Simulation summary

Task: estimate the r²SCAN result for Zn5Pt6Zr(010) (space group Cmmm, no. 65) (film 18.0 angstroms in thickness).
Answer: work function 4.74 eV

Q: What does HSE06 give for the (001) surface of Zn2ZrGe2 (space group Cmcm) (3.8 Å film)?
A: The work function is 4.34 eV.

Task: estimate the r2SCAN+D3(BJ) result for Sn2In3Ca3(110) (space group Cmcm, no. 63) (film 8.7 angstroms in thickness).
Answer: work function 3.93 eV

Task: estimate the PBEsol result for a (110)-oriented slab of InPd8 (approximately 12 Å thick, {100} in cubic notation).
Answer: work function 5.12 eV

Q: What does r²SCAN give for ZnCuScMg(110) (space group F-43m, no. 216) (film 6.8 angstroms in thickness)?
A: The work function is 3.87 eV.

Q: What does HSE06 give for perovskite NbCaO3(100) (film 11.3 angstroms in thickness)?
A: The work function is 2.87 eV.

Q: What does HSE06 give for the (110) surface of Zr2NbBi (space group P4/mmm) (12.9 Å film)?
A: The work function is 4.06 eV.

Q: What does PBEsol give for the (11-20) surface of Ti2CoAl (space group R3m) (5.7 Å film)?
A: The work function is 3.56 eV.